Relaxed structures from a DFT study of CH2OH adsorbed on Ru(0001) precovered with 1.9 (MeCp) per nm²

They can include metastable forms and reference structures, such as a clean host or a free molecule. Learned potentials proposed many of the starting structures, and made any amorphous part.

A slab (C19H24ORu100), relaxed in rev-vdW-DF2 with the first 50 atoms held:
144
Lattice="13.5531 0 0 -6.7765 11.7373 0 0 0 22.5" pbc="T T F"
Ru 0 1.565 6
Ru 2.711 1.565 6
Ru 5.421 1.565 6
Ru 8.132 1.565 6
Ru 10.842 1.565 6
Ru -1.355 3.912 6
Ru 1.355 3.912 6
Ru 4.066 3.912 6
Ru 6.777 3.912 6
Ru 9.487 3.912 6
Ru -2.711 6.26 6
Ru 0 6.26 6
Ru 2.711 6.26 6
Ru 5.421 6.26 6
Ru 8.132 6.26 6
Ru -4.066 8.607 6
Ru -1.355 8.607 6
Ru 1.355 8.607 6
Ru 4.066 8.607 6
Ru 6.776 8.607 6
Ru -5.421 10.955 6
Ru -2.711 10.955 6
Ru 0 10.955 6
Ru 2.711 10.955 6
Ru 5.421 10.955 6
Ru 1.355 0.782 8.138
Ru 4.066 0.782 8.138
Ru 6.777 0.782 8.138
Ru 9.487 0.782 8.138
Ru 12.198 0.782 8.138
Ru 0 3.13 8.138
Ru 2.711 3.13 8.138
Ru 5.421 3.13 8.138
Ru 8.132 3.13 8.138
Ru 10.843 3.13 8.138
Ru -1.355 5.477 8.138
Ru 1.355 5.477 8.138
Ru 4.066 5.477 8.138
Ru 6.777 5.477 8.138
Ru 9.487 5.477 8.138
Ru -2.711 7.825 8.138
Ru 0 7.825 8.138
Ru 2.711 7.825 8.138
Ru 5.421 7.825 8.138
Ru 8.132 7.825 8.138
Ru -4.066 10.172 8.138
Ru -1.355 10.172 8.138
Ru 1.355 10.172 8.138
Ru 4.066 10.172 8.138
Ru 6.777 10.172 8.138
Ru 2.713 10.956 10.24
Ru 0.008 1.561 10.264
Ru 2.708 1.558 10.274
Ru 5.421 1.561 10.28
Ru 8.119 1.566 10.269
Ru 10.837 1.57 10.277
Ru -1.358 3.923 10.272
Ru 1.347 3.909 10.261
Ru 4.06 3.912 10.275
Ru 6.777 3.915 10.263
Ru 9.478 3.919 10.287
Ru -2.718 6.263 10.26
Ru 0.003 6.26 10.264
Ru 2.712 6.251 10.271
Ru 5.42 6.26 10.273
Ru 8.128 6.266 10.259
Ru -4.067 8.6 10.273
Ru -1.355 8.613 10.276
Ru 1.357 8.609 10.289
Ru 4.063 8.607 10.289
Ru 6.777 8.605 10.291
Ru -5.417 10.954 10.267
Ru -2.715 10.961 10.261
Ru 0.002 10.962 10.269
Ru 5.424 10.957 10.279
Ru 4.055 0.783 12.327
Ru 9.463 0.784 12.349
Ru 2.748 3.133 12.311
Ru 5.402 3.143 12.325
Ru 10.807 3.128 12.313
Ru 8.114 3.158 12.324
Ru 4.117 5.454 12.317
Ru 6.757 5.468 12.334
Ru -0.014 7.839 12.313
Ru 5.428 7.824 12.339
Ru 8.087 7.826 12.332
Ru 4.09 10.149 12.326
Ru 6.788 10.136 12.325
Ru -4.053 10.182 12.322
Ru -1.385 10.207 12.317
Ru 12.195 0.773 12.353
Ru 0.037 3.127 12.362
Ru -1.367 5.467 12.359
Ru 1.393 5.503 12.392
Ru 9.481 5.478 12.436
Ru 2.714 7.789 12.354
Ru -2.718 7.856 12.376
Ru 1.342 10.157 12.375
Ru 1.367 0.768 12.456
Ru 6.751 0.791 12.456
C -1.088 2.081 14.414
C 1.792 5.978 14.431
C -1.692 6.995 14.412
C 2.223 10.892 14.423
C 0.454 0.323 14.54
C 9.011 0.621 14.46
C 12.57 0.637 14.478
C 0.246 2.667 14.473
C 10.246 5.293 14.533
C -1.849 5.545 14.463
C 9.569 6.562 14.519
O 2.488 7.292 14.538
C -2.986 7.651 14.513
C 0.859 10.419 14.485
C -0.008 11.617 14.543
C 7.597 1.054 14.565
C 1.21 1.544 14.585
H 11.561 2.626 14.707
H 3.44 7.112 14.706
H -0.77 7.5 14.728
H 3.072 10.279 14.746
H 7.755 3.205 14.878
H 2.425 5.225 14.926
H 8.56 6.712 14.913
H -5.951 11.117 14.947
H 11.822 0.003 14.957
H 9.777 1.15 15.038
H 3.068 2.583 15.027
H 0.439 3.601 15.007
H 9.825 4.405 15.006
H -1.142 4.924 15.017
H 0.864 6.101 15.01
H -4.122 9.418 15.039
H 0.593 9.472 14.958
H -1.006 11.601 14.986
H 6.155 2.529 15.233
H -2.36 9.605 15.19
H 3.138 0.822 15.256
C 7.234 2.32 15.292
C -3.192 8.899 15.331
C 2.489 1.705 15.364
H 2.256 1.842 16.437
H 7.523 2.234 16.357
H -3.261 8.651 16.407

A slab (C19H24ORu100), relaxed in rev-vdW-DF2 with the first 50 atoms held:
144
Lattice="13.5531 0 0 -6.7765 11.7373 0 0 0 22.5" pbc="T T F"
Ru 0 1.565 6
Ru 2.711 1.565 6
Ru 5.421 1.565 6
Ru 8.132 1.565 6
Ru 10.842 1.565 6
Ru -1.355 3.912 6
Ru 1.355 3.912 6
Ru 4.066 3.912 6
Ru 6.777 3.912 6
Ru 9.487 3.912 6
Ru -2.711 6.26 6
Ru 0 6.26 6
Ru 2.711 6.26 6
Ru 5.421 6.26 6
Ru 8.132 6.26 6
Ru -4.066 8.607 6
Ru -1.355 8.607 6
Ru 1.355 8.607 6
Ru 4.066 8.607 6
Ru 6.776 8.607 6
Ru -5.421 10.955 6
Ru -2.711 10.955 6
Ru 0 10.955 6
Ru 2.711 10.955 6
Ru 5.421 10.955 6
Ru 1.355 0.782 8.138
Ru 4.066 0.782 8.138
Ru 6.777 0.782 8.138
Ru 9.487 0.782 8.138
Ru 12.198 0.782 8.138
Ru 0 3.13 8.138
Ru 2.711 3.13 8.138
Ru 5.421 3.13 8.138
Ru 8.132 3.13 8.138
Ru 10.843 3.13 8.138
Ru -1.355 5.477 8.138
Ru 1.355 5.477 8.138
Ru 4.066 5.477 8.138
Ru 6.777 5.477 8.138
Ru 9.487 5.477 8.138
Ru -2.711 7.825 8.138
Ru 0 7.825 8.138
Ru 2.711 7.825 8.138
Ru 5.421 7.825 8.138
Ru 8.132 7.825 8.138
Ru -4.066 10.172 8.138
Ru -1.355 10.172 8.138
Ru 1.355 10.172 8.138
Ru 4.066 10.172 8.138
Ru 6.777 10.172 8.138
Ru 10.845 1.568 10.237
Ru 0.006 1.568 10.276
Ru 2.715 1.564 10.266
Ru 5.416 1.569 10.261
Ru 8.133 1.572 10.265
Ru -1.362 3.919 10.281
Ru 1.363 3.91 10.261
Ru 4.06 3.904 10.271
Ru 6.774 3.911 10.282
Ru 9.475 3.913 10.272
Ru -2.72 6.266 10.285
Ru -0.007 6.27 10.272
Ru 2.704 6.254 10.272
Ru 5.42 6.263 10.277
Ru 8.127 6.266 10.264
Ru -4.072 8.612 10.265
Ru -1.361 8.61 10.26
Ru 1.352 8.61 10.278
Ru 4.084 8.6 10.27
Ru 6.778 8.603 10.254
Ru -2.708 10.947 10.275
Ru 5.422 10.948 10.278
Ru -5.419 10.956 10.29
Ru 0.007 10.956 10.276
Ru 2.71 10.957 10.293
Ru 1.366 0.742 12.327
Ru 4.082 0.79 12.322
Ru 6.747 0.817 12.317
Ru 12.225 0.755 12.319
Ru 0.001 3.114 12.34
Ru 5.41 3.123 12.324
Ru -1.388 5.482 12.313
Ru 4.096 5.452 12.305
Ru 6.759 5.498 12.329
Ru 9.461 5.51 12.322
Ru 2.743 7.83 12.346
Ru 8.091 7.812 12.334
Ru -4.107 10.171 12.329
Ru 1.353 10.183 12.328
Ru 4.07 10.174 12.344
Ru 6.792 10.184 12.329
Ru 9.475 0.779 12.36
Ru 10.819 3.136 12.358
Ru 1.38 5.465 12.373
Ru -2.723 7.826 12.435
Ru -0.015 7.818 12.364
Ru 5.401 7.822 12.423
Ru -1.358 10.203 12.377
Ru 2.724 3.115 12.457
Ru 8.103 3.15 12.456
C 4.234 8.141 14.181
H 3.122 7.855 14.289
C 10.428 1.64 14.406
C 0.32 4.518 14.411
C -0.324 9.334 14.426
C 9.095 1.069 14.47
C 8.156 2.209 14.537
C 1.769 2.681 14.528
C 0.35 3.065 14.46
C 10.342 3.096 14.47
C 1.677 5.031 14.489
C -1.943 7.634 14.535
C -0.484 7.887 14.473
C -2.619 8.904 14.515
O 4.208 9.579 14.547
C -1.618 9.992 14.514
C 8.901 3.438 14.572
C 2.588 3.861 14.588
H 11.319 1.08 14.713
H -0.558 5.099 14.711
H 0.603 9.83 14.743
H 5.151 9.841 14.659
H 2.089 1.715 14.927
H -3.627 9.054 14.911
H 4.022 0.025 15.036
H 8.902 0.115 14.966
H 7.158 2.122 14.972
H -0.421 2.482 14.968
H 11.082 3.679 15.028
H 8.946 5.58 14.952
H 1.918 5.959 15.014
H -2.369 6.746 15.003
H 0.226 7.268 15.025
H 4.696 7.561 15
H 4.487 4.802 15.068
H 5.784 0.205 15.201
H 7.371 4.82 15.238
H 4.472 3.037 15.263
C 8.456 4.662 15.325
C -1.828 11.239 15.334
C 3.865 3.947 15.383
H 8.714 4.554 16.397
H -1.906 10.988 16.409
H 3.63 4.072 16.457

A slab (C19H24ORu100), relaxed in rev-vdW-DF2 with the first 50 atoms held:
144
Lattice="13.5531 0 0 -6.7765 11.7373 0 0 0 22.5" pbc="T T F"
Ru 0 1.565 6
Ru 2.711 1.565 6
Ru 5.421 1.565 6
Ru 8.132 1.565 6
Ru 10.842 1.565 6
Ru -1.355 3.912 6
Ru 1.355 3.912 6
Ru 4.066 3.912 6
Ru 6.777 3.912 6
Ru 9.487 3.912 6
Ru -2.711 6.26 6
Ru 0 6.26 6
Ru 2.711 6.26 6
Ru 5.421 6.26 6
Ru 8.132 6.26 6
Ru -4.066 8.607 6
Ru -1.355 8.607 6
Ru 1.355 8.607 6
Ru 4.066 8.607 6
Ru 6.776 8.607 6
Ru -5.421 10.955 6
Ru -2.711 10.955 6
Ru 0 10.955 6
Ru 2.711 10.955 6
Ru 5.421 10.955 6
Ru 1.355 0.782 8.138
Ru 4.066 0.782 8.138
Ru 6.777 0.782 8.138
Ru 9.487 0.782 8.138
Ru 12.198 0.782 8.138
Ru 0 3.13 8.138
Ru 2.711 3.13 8.138
Ru 5.421 3.13 8.138
Ru 8.132 3.13 8.138
Ru 10.843 3.13 8.138
Ru -1.355 5.477 8.138
Ru 1.355 5.477 8.138
Ru 4.066 5.477 8.138
Ru 6.777 5.477 8.138
Ru 9.487 5.477 8.138
Ru -2.711 7.825 8.138
Ru 0 7.825 8.138
Ru 2.711 7.825 8.138
Ru 5.421 7.825 8.138
Ru 8.132 7.825 8.138
Ru -4.066 10.172 8.138
Ru -1.355 10.172 8.138
Ru 1.355 10.172 8.138
Ru 4.066 10.172 8.138
Ru 6.777 10.172 8.138
Ru 10.843 1.564 10.242
Ru 0.008 1.563 10.272
Ru 2.712 1.565 10.27
Ru 5.417 1.57 10.261
Ru 8.131 1.571 10.268
Ru -1.363 3.921 10.277
Ru 1.365 3.914 10.261
Ru 4.061 3.902 10.269
Ru 6.774 3.908 10.28
Ru 9.473 3.913 10.27
Ru -2.72 6.266 10.287
Ru -0.007 6.272 10.276
Ru 2.702 6.257 10.271
Ru 5.415 6.253 10.286
Ru 8.128 6.263 10.267
Ru -4.074 8.616 10.257
Ru -1.36 8.608 10.26
Ru 1.354 8.613 10.261
Ru 4.066 8.606 10.28
Ru 6.776 8.611 10.262
Ru -5.418 10.95 10.275
Ru -2.709 10.945 10.279
Ru 5.429 10.942 10.272
Ru 0.003 10.955 10.278
Ru 2.708 10.951 10.306
Ru 1.373 0.752 12.318
Ru 4.078 0.789 12.322
Ru 6.745 0.816 12.319
Ru 12.207 0.792 12.302
Ru -0.003 3.116 12.343
Ru 5.407 3.123 12.325
Ru -1.392 5.481 12.314
Ru 4.093 5.489 12.321
Ru 6.757 5.489 12.326
Ru 9.463 5.51 12.322
Ru 2.729 7.82 12.329
Ru 5.421 7.776 12.321
Ru 8.114 7.807 12.326
Ru -4.111 10.174 12.331
Ru 1.372 10.15 12.339
Ru 9.467 0.775 12.367
Ru 10.817 3.133 12.354
Ru 1.389 5.471 12.37
Ru -2.725 7.824 12.436
Ru -0.003 7.817 12.379
Ru 4.071 10.143 12.36
Ru -1.364 10.2 12.369
Ru 6.742 10.156 12.415
Ru 2.719 3.111 12.458
Ru 8.101 3.145 12.462
C 10.362 1.552 14.409
C 0.3 4.472 14.41
C -0.308 9.288 14.431
C 6.106 10.262 14.438
C 9.008 1.043 14.475
C 8.115 2.222 14.54
C 1.788 2.666 14.533
C 0.36 3.021 14.465
C 10.339 3.016 14.463
C 1.648 5.014 14.486
C -1.983 7.643 14.536
C -0.516 7.851 14.485
C -2.616 8.936 14.507
C -1.581 9.991 14.506
O 4.628 10.114 14.549
C 8.915 3.416 14.57
C 2.58 3.864 14.592
H 11.221 0.956 14.736
H -0.591 5.036 14.707
H 4.434 9.155 14.658
H 0.633 9.755 14.748
H 2.132 1.709 14.935
H 9.035 5.56 14.932
H -3.619 9.122 14.898
H 6.32 11.243 14.893
H 4.109 0.05 15.043
H 8.769 0.094 14.958
H 7.117 2.18 14.982
H -0.403 2.422 14.965
H 11.096 3.561 15.037
H 1.874 5.949 15.005
H -2.436 6.775 15.016
H 0.174 7.207 15.032
H 6.578 9.475 15.048
H 4.453 4.854 15.067
H 5.874 0.187 15.195
H 7.439 4.854 15.246
H 4.49 3.084 15.251
C 8.52 4.661 15.319
C -1.753 11.24 15.332
C 3.86 3.978 15.379
H 8.791 4.554 16.387
H -1.829 10.989 16.408
H 3.626 4.091 16.455

A slab (C19H24ORu100), relaxed in rev-vdW-DF2 with the first 50 atoms held:
144
Lattice="13.5531 0 0 -6.7765 11.7373 0 0 0 22.5" pbc="T T F"
Ru 0 1.565 6
Ru 2.711 1.565 6
Ru 5.421 1.565 6
Ru 8.132 1.565 6
Ru 10.842 1.565 6
Ru -1.355 3.912 6
Ru 1.355 3.912 6
Ru 4.066 3.912 6
Ru 6.777 3.912 6
Ru 9.487 3.912 6
Ru -2.711 6.26 6
Ru 0 6.26 6
Ru 2.711 6.26 6
Ru 5.421 6.26 6
Ru 8.132 6.26 6
Ru -4.066 8.607 6
Ru -1.355 8.607 6
Ru 1.355 8.607 6
Ru 4.066 8.607 6
Ru 6.776 8.607 6
Ru -5.421 10.955 6
Ru -2.711 10.955 6
Ru 0 10.955 6
Ru 2.711 10.955 6
Ru 5.421 10.955 6
Ru 1.355 0.782 8.138
Ru 4.066 0.782 8.138
Ru 6.777 0.782 8.138
Ru 9.487 0.782 8.138
Ru 12.198 0.782 8.138
Ru 0 3.13 8.138
Ru 2.711 3.13 8.138
Ru 5.421 3.13 8.138
Ru 8.132 3.13 8.138
Ru 10.843 3.13 8.138
Ru -1.355 5.477 8.138
Ru 1.355 5.477 8.138
Ru 4.066 5.477 8.138
Ru 6.777 5.477 8.138
Ru 9.487 5.477 8.138
Ru -2.711 7.825 8.138
Ru 0 7.825 8.138
Ru 2.711 7.825 8.138
Ru 5.421 7.825 8.138
Ru 8.132 7.825 8.138
Ru -4.066 10.172 8.138
Ru -1.355 10.172 8.138
Ru 1.355 10.172 8.138
Ru 4.066 10.172 8.138
Ru 6.777 10.172 8.138
Ru 0 1.562 10.259
Ru 2.717 1.573 10.251
Ru 5.425 1.572 10.283
Ru 8.134 1.567 10.261
Ru 10.832 1.566 10.258
Ru -1.354 3.905 10.283
Ru 1.357 3.906 10.287
Ru 4.062 3.916 10.281
Ru 6.779 3.908 10.262
Ru 9.482 3.908 10.28
Ru -2.706 6.26 10.275
Ru 0 6.258 10.257
Ru 2.709 6.261 10.285
Ru 5.41 6.263 10.256
Ru 8.13 6.256 10.275
Ru -4.055 8.602 10.275
Ru -1.353 8.605 10.255
Ru 1.357 8.611 10.267
Ru 4.058 8.606 10.28
Ru 6.772 8.605 10.29
Ru -5.423 10.962 10.28
Ru -2.713 10.961 10.282
Ru 0.001 10.955 10.274
Ru 2.708 10.955 10.262
Ru 5.424 10.959 10.282
Ru 4.087 0.765 12.327
Ru 6.779 0.764 12.315
Ru 9.482 0.778 12.315
Ru 2.728 3.134 12.336
Ru 10.818 3.123 12.325
Ru 9.536 5.445 12.316
Ru -1.378 5.484 12.329
Ru 1.38 5.458 12.328
Ru 4.043 5.473 12.333
Ru 6.779 5.495 12.347
Ru -0.027 7.814 12.347
Ru 5.424 7.846 12.327
Ru 6.747 10.144 12.317
Ru -4.063 10.195 12.344
Ru -1.368 10.22 12.318
Ru 4.075 10.185 12.313
Ru 1.361 0.784 12.391
Ru 12.183 0.78 12.421
Ru -0.012 3.149 12.354
Ru 5.422 3.108 12.383
Ru -2.753 7.827 12.399
Ru 2.722 7.818 12.422
Ru 8.148 7.843 12.354
Ru 1.364 10.177 12.436
Ru 8.137 3.121 12.461
C -3.862 8.144 14.195
H 8.59 7.841 14.316
C 5.666 4.459 14.435
C 12.869 0.522 14.529
C 0.792 0.616 14.508
C 12.343 1.861 14.485
C 1.123 2.021 14.451
C -0.1 2.835 14.486
C 5.902 3.034 14.512
C 7.984 4.126 14.537
C 6.94 5.165 14.463
C 1.655 7.412 14.477
C 0.332 8.046 14.453
C 0.585 9.497 14.503
O -3.912 9.585 14.548
C 7.369 2.828 14.597
C 2.691 8.41 14.571
C 2.004 9.725 14.55
H -2.978 9.884 14.633
H 4.719 4.921 14.732
H 2.086 2.422 14.788
H 1.809 6.388 14.826
H 11.358 2.132 14.874
H 8.98 4.329 14.94
H -0.154 10.207 14.88
H 5.206 2.35 15.004
H 7.046 6.126 14.974
H -3.376 7.581 15.012
H -0.508 7.603 14.996
H 2.456 10.609 15.004
H 5.568 11.42 14.987
H -5.343 11.601 14.968
H 7.467 0.714 15.057
H -1.049 4.685 15.106
H 4.748 8.904 15.073
H 9.016 1.568 15.233
H 0.725 4.672 15.263
H 4.34 7.186 15.253
C 7.929 1.665 15.371
C -0.18 4.056 15.369
C 3.949 8.207 15.377
H -0.272 3.764 16.433
H 7.724 1.799 16.451
H 3.741 8.367 16.452
